Computed values

At the r²SCAN level, LaCuW2O8 (P-1) shows a net magnetization of 0.00 μB/atom.

At the r²SCAN level, a (001)-oriented surface of MnAlSi (P4/nmm) shows a work function Φ of 4.80 eV.

According to perturbation theory (r2SCAN), HgZnSe2 (I-42d) has an ε∞ (AMSET input) of 9.1.

At the r2SCAN+rVV10 level, zinc-blende CoN shows a net magnetization of 0.00 μB/atom.

At the r²SCAN level, KCo2As2 (I4/mmm) shows an average volume per atom of 19.1 Å³/atom.

According to r²SCAN, LiNi2Al (I4/mmm) has a phonon-limited resistivity at 300 K along the most conductive direction (r2SCAN) of 2.87 uOhm cm, a maximum-to-minimum directional resistivity ratio from the r²SCAN functional of 1.78, an electrical resistivity due to phonon scattering at 77 K, calculated with Ziman's formula and the r2SCAN functional of 0.52 uOhm cm, a temperature coefficient of resistivity (TCR) due to electron-phonon scattering at 300 K, calculated with r2SCAN of 0.389 % per K, an electron transport lifetime τtr at 300 K (Drude model, r2SCAN) of 30.9 fs and a Drude plasma frequency calculated with r2SCAN of 6.25 eV.

According to r²SCAN, Ca6Sn2NCl (Fm-3m) has a net magnetization of 0.00 μB/atom.

At the r²SCAN level, Sr21La6O26 (Immm) shows an E_f of -2.88 eV per atom.

According to LDA, RbAuZn (P-3m1) has a D_calc of 6.61 g/cm^3, an E_hull (compound itself excluded from the hull) of 82 meV/atom and a D(EF) of 0.27 per eV per atom.

At the r2SCAN+rVV10 level, Re4AsS8Br2 (P-1) shows an average volume per atom of 22.1 Å³/atom.

According to GGA-PBEsol, Li3TaO4 (C2/m) has an E_f of -2.55 eV per atom.

According to HSE, B18O21N4 (R32) has an E_f of -2.25 eV per atom.

According to strained cells' levels (r2SCAN, without spin-orbit coupling), In2SeS2 (I41md) has a valence-band deformation potential of 0.8 eV.

At the r²SCAN level, CsNa2Sn2Cl7 (Fmm2) shows a shear elastic modulus of 7 GPa and a modulus of elasticity of 16 GPa.

At the r²SCAN level, Mg2GeO4 (Fd-3m) shows a D_calc of 4.39 g/cm^3, an E_hull (compound itself excluded from the hull) of -18 meV/atom and a cohesive energy Ec of 5.23 eV per atom. As measured, Mg2GeO4 (Fd-3m) has a density of 4.38 g/cm³ (spinel).

According to HSE, GdTaO3 (Amm2) has an E_f of -3.08 eV per atom.